Calculated properties

When Ni2SnSb in No. 166 is calculated with LDA, the V/N is 16.9 Å3/atom.